* free-standing (011) slab of polar orthorhombic (Pca21) HfO2 with 6 cation layers, polarized along c, with OH⁻ and H⁺ bound to the positive and negative surfaces respectively, each at a coverage of 1 per 37 Å²: LDA on r²SCAN+rVV10 geometries (remark: not checked against measurements; the bare film is only metastable) H2O adsorption energy per pair of charges placed on the faces, relative to the clean slab (negative if exothermic) -3.612 eV
* free-standing (101) slab of polar orthorhombic (Pca21) ZrO2 with 8 cation layers, polarized along c, with F⁻ adsorbates on the positive surface and fluorine substituted for oxygen on the negative, each at a coverage of 1 per 37 Å²: one-shot HSE06 on r²SCAN+rVV10 orbitals and geometries (remark: not checked against measurements; the bare film is only metastable) total-energy change from the pristine slab per charge pair introduced at the surfaces, with HF as reactant and H2O as product (negative = exothermic) -3.957 eV, IP − IP_bare (each from the bulk valence band edge and averaged over both faces) 0.44 eV
* t-Hf0.5Zr0.5O2 (110) slab in vacuum (P42/nmc, 6 cation layers), 1 HCl adsorbed on each side of the slab per 26 Å² cell, Hf and Zr on alternating planes, indexed to a 3.6 × 3.6 × 5.2 Å bulk cell: one-shot HSE06 on r²SCAN+rVV10 orbitals and geometries (remark: not checked against measurements; the bare film is only metastable; it may have no barrier to the lower form; only metastable) E_ads per HCl on the clean slab (negative if exothermic) -1.613 eV